First-principles data

formula, space group, method, density of states N(E) averaged over approximately EF ± 0.2 eV [states/eV per atom]
HfTiPd2Cu2Al2, P-4m2, WC, 0.465